DFT results

DFT-HSE06 run on CuGaSiO4 in Imma, on the lattice of CuInSiO4 finished: calculated bandgap = 1.02 eV
HLE17 run on CdSnS3 in R-3 finished: me* = 0.11 m0
WC run on TlInCl3 in R3 (remark: doubtful: it includes the strain energy of another functional's geometry) finished: heat of formation = -1.01 eV atom⁻¹
DFT-PBEsol run on La2SbO2 in I4/mmm finished: softest optical mode frequency at q = 0 (negative if unstable) = 73.87 cm⁻¹
WC run on Pb4Be2S3Se3 in C2/m finished: hole conductivity effective mass (directional harmonic mean) = 0.375 m0
DFT-HSE06 run on MgCdZn2S4 in P-42m, biaxial ε∥ = -2%, (001) plane finished: out-of-plane strain ε⊥ for the (001) orientation = 2.424 %
DFT-PBEsol run on PbBi2SnO6 in R3 (remark: doubtful: the cell is unstable against strain in DFT) finished: stiffness matrix element C11 = 140.5 GPa, stiffness matrix element C12 = 130.6 GPa, stiffness matrix element C13 = 62.34 GPa, stiffness matrix element C33 = 70.11 GPa, stiffness matrix element C44 = 23.58 GPa
rVV10 run on PdGeSe4 in P2/m finished: softest optical mode frequency at q = 0 (negative if unstable) = 79.95 cm⁻¹